Calculated properties

Within r2SCANh, spinel iron chromite is found to have a spin moment of Fe of 3.30 μB and a spin moment of Cr of 2.45 μB.